Simulation summary

## 3R-Nb2CS2
r2SCAN+rVV10 results
calculated band gap: 0.00 eV
lab value: Nb2CS2 (MXene): band gap = 0 eV (a metal, no gap)